DFT results

β-Ga₂O₃ in C2/m, oxygen self-interstitial adjacent to substitutional indium on the gallium site, charge -2, on the O site with 3 Ga at 1.84 to 1.94 Å and the Ga site with 6 O at 1.94 to 2.07 Å, atom: In with 7 O at 2.12 to 2.28 Å, part of the defect
functional: HSE06 ΔSCF on r2SCAN geometries
remark: such values missed their lab check, which had only other elements
In 3d binding energy minus that of indium substituting for gallium in charge state 0: -0.88 eV

amorphous indium-zinc oxide (1:5 In:Zn), In atom (neighbours O at 2.09, 2.12, 2.16, 2.24, 2.35 and 2.44 Å; nearest metal Zn at 3.07 Å), quenched structure 6, no defects
functional: LAK ΔSCF on r2SCAN geometries
remark: not checked against measurements; a learned potential made the glass
ΔEB(In 3d) with respect to the pristine-film In average: -0.01 eV

amorphous oxide with a metal composition of In:Ga:Zn = 5:1:6, In atom (neighbours O at 2.09, 2.11, 2.25 and 2.26 Å; H at 1.82 Å; nearest metal Zn at 2.86 Å; 1.82 Å from the defect) at an O vacancy with one H 2.4 Å away (charge -1; as H on metal; the missing O was bonded to 1 In and 2 Zn; the metals nearest to the vacant site are Zn at 1.5 Å, Zn at 1.6 Å, In at 2.4 Å, Zn at 2.8 Å and Zn at 2.9 Å)
functional: HSE06 ΔSCF on r2SCAN geometries
remark: not checked against measurements; a learned potential made the glass; it may ionize in a larger cell; metals trap two of the electrons, and in HSE06 such forms are almost never as stable as charge +1; without the cell's charged background, about 0.2 eV higher per unit of positive charge
ΔEB(In 3d) with respect to the pristine-film In average: 0.08 eV

amorphous In-Ga oxide (In:Ga = 1:2), In atom (neighbours O at 2.07, 2.08, 2.11, 2.12 and 2.26 Å; nearest metal Ga at 3.02 Å; 2.19 Å from the defect) at an O vacancy (charge +2; the missing O was bonded to 2 In and 1 Ga; nearest metals Ga at 2.1 Å, In at 2.2 Å, In at 2.4 Å, Ga at 2.9 Å and Ga at 3.4 Å)
functional: HSE06 ΔSCF on r2SCAN geometries
remark: not checked against measurements; a learned potential made the glass; without the cell's charged background, about 0.2 eV higher per unit of positive charge
ΔEB(In 3d) with respect to the pristine-film In average: -0.05 eV

amorphous oxide with a metal composition of In:Ga:Zn = 3:2:1, In atom (with a share of the trapped electrons; neighbours O at 2.11, 2.18, 2.21 and 2.37 Å; nearest metal In at 2.88 Å; 5.15 Å from the defect) at interstitial H (charge -1; as a hydroxyl; nearest metals Zn at 2.4 Å, Zn at 2.6 Å, Ga at 2.7 Å, In at 2.7 Å and In at 3.0 Å)
functional: LAK ΔSCF on r2SCAN geometries
remark: not checked against measurements; a learned potential made the glass; metals trap two of the electrons, and in HSE06 such forms are almost never as stable as charge +1; includes a lasting rearrangement of the glass; without the cell's charged background, about 0.2 eV higher per unit of positive charge
ΔEB(In 3d) with respect to the pristine-film In average: -0.13 eV

amorphous oxide with a metal composition of In:Ga:Zn = 2:1:1, In atom (with a share of the trapped electrons; neighbours O at 2.13, 2.16, 2.24 and 2.28 Å; nearest metal Zn at 2.85 Å; 1.81 Å from the defect) at an O vacancy (charge 0; the missing O was bonded to 3 In and 1 Zn; nearest metals In at 1.8 Å, Zn at 2.1 Å, In at 2.3 Å, In at 2.3 Å and Ga at 3.3 Å)
functional: r2SCAN ΔSCF
remark: not checked against measurements; a learned potential made the glass
ΔEB(In 3d) with respect to the pristine-film In average: -0.34 eV

amorphous indium-gallium oxide (2:1 In:Ga), In atom (with a share of the trapped electrons; neighbours O at 2.19, 2.22, 2.28 and 2.42 Å; nearest metal Ga at 2.94 Å; 1.74 Å from the defect) at an O vacancy (charge 0; the missing O was bonded to 3 In; nearest metals In at 1.7 Å, In at 2.0 Å, In at 2.2 Å, In at 3.2 Å and In at 3.3 Å)
functional: LAK ΔSCF on r2SCAN geometries
remark: not checked against measurements; a learned potential made the glass
ΔEB(In 3d) with respect to the pristine-film In average: -0.08 eV

zinc blende InP in F-43m, phosphorus on the indium site adjacent to substitutional beryllium on the indium site, charge +1, atom: In with 4 P at 2.54 to 2.68 Å, 4.2 Å from the defect
functional: r2SCAN ΔSCF
remark: such values missed their lab check, which had only other elements; one k-point can split like atoms by about 0.3 eV
In 3d binding energy shift with respect to the pristine bulk: 0.40 eV
initial-state contribution to the In 3d core-level shift relative to the perfect crystal: 0.42 eV
screening contribution to the In 3d binding-energy shift with respect to the pristine crystal: -0.02 eV

amorphous oxide with a metal composition of In:Ga:Zn = 3:1:1, In atom (with a share of the trapped electrons; neighbours O at 2.23, 2.25, 2.28, 2.28 and 2.39 Å; nearest metal Ga at 2.65 Å; 2.62 Å from the defect) at interstitial H (charge -1; as a hydroxyl; nearest metals Ga at 2.4 Å, In at 2.5 Å, In at 2.6 Å, Ga at 2.9 Å and In at 3.1 Å)
functional: LAK ΔSCF on r2SCAN geometries
remark: not checked against measurements; a learned potential made the glass; it may ionize in a larger cell; metals trap two of the electrons, and in HSE06 such forms are almost never as stable as charge +1; includes a lasting rearrangement of the glass; without the cell's charged background, about 0.2 eV higher per unit of positive charge
ΔEB(In 3d) with respect to the pristine-film In average: -0.42 eV

amorphous oxide with a metal composition of In:Ga:Zn = 2:3:1, In atom (neighbours O at 2.11, 2.18, 2.18 and 2.20 Å; H at 1.79 Å; nearest metal Ga at 2.82 Å; 1.79 Å from the defect) at interstitial H (charge -1; as H on metal; nearest metals In at 1.8 Å, In at 2.1 Å, Ga at 2.7 Å, Ga at 2.8 Å and In at 3.2 Å)
functional: r2SCAN ΔSCF
remark: not checked against measurements; a learned potential made the glass; the structure isn't a minimum in HSE06; usually not the lowest form at this charge; includes a lasting rearrangement of the glass; without the cell's charged background, about 0.2 eV higher per unit of positive charge
ΔEB(In 3d) with respect to the pristine-film In average: 0.33 eV

amorphous In-Ga-Zn oxide (In:Ga:Zn = 1:1:2), In atom (neighbours O at 2.07, 2.11, 2.19 and 2.26 Å; H at 1.80 and 2.44 Å; nearest metal Zn at 3.07 Å; 1.8 Å from the defect) at an O vacancy holding two H (charge 0; as two H on metals; the missing O was bonded to 1 In, 1 Ga and 2 Zn; nearest metals In at 2.1 Å, Zn at 2.1 Å, Zn at 2.1 Å, Ga at 2.5 Å and Zn at 3.4 Å)
functional: HSE06 ΔSCF on r2SCAN geometries
remark: not checked against measurements; a learned potential made the glass
ΔEB(In 3d) with respect to the pristine-film In average: 0.14 eV

amorphous oxide with a metal composition of In:Ga:Zn = 3:1:2, In atom (neighbours O at 2.08, 2.16, 2.20 and 2.29 Å; H at 1.79 Å; nearest metal In at 3.01 Å; 1.79 Å from the defect) at an O vacancy holding two H (charge 0; as two H on metals; the missing O was bonded to 4 In; nearest metals In at 2.1 Å, In at 2.2 Å, In at 2.5 Å, In at 2.5 Å and Ga at 3.6 Å)
functional: LAK ΔSCF on r2SCAN geometries
remark: not checked against measurements; a learned potential made the glass
ΔEB(In 3d) with respect to the pristine-film In average: 0.21 eV